Calculated properties

At the SCAN level, LaPbAlTiO₆ (P4/nmm) shows a CBM effective mass of 0.65 m_e.
According to PBEsol+D3, CdZn₂Te₃ (P3m1) (-1% uniaxial strain along [1-100]) has a CBM effective mass of 0.06 m_e.
At the PBE level, MgIr2O4 (Fd-3m) shows a CBM effective mass of 0.54 m_e.
At the LDA level, ordered Sn₀.₅Ge₀.₅O (Pmn2₁) (remark: doubtful) shows a CBM effective mass of 0.50 m_e.
At the PBE level, ordered Sn₁.₅Ge₁.₅N₄ (P6̄) shows a CBM effective mass of 0.15 m_e.
At the PBE level, Zn₂In₂O₅ (P6₃/mmc) shows a CBM effective mass of 0.13 m_e.
At the LDA level, cubic PbZrO3 (Pm-3m) shows a CBM effective mass of 0.27 m_e.
According to TPSS, an isolated sheet of indium monoselenide has a CBM effective mass of 0.19 m_e.
According to PBEsol, Ca₂TiSiO₆ (P4/mmm) (+1% uniaxial strain along [110], other dimensions held) (remark: doubtful) has a CBM effective mass of 0.54 m_e.
According to r²SCAN, KLaHfTiO6 (F-43m) (at 8 GPa) (remark: doubtful) has a CBM effective mass of 0.63 m_e.
According to LDA, ordered In₀.₅Ga₀.₅Se₀.₅Te₀.₅ (Ima2) has a CBM effective mass of 0.21 m_e.
According to PBEsol, AuScSn₂O₆ (Pmm2) has a CBM effective mass of 0.26 m_e.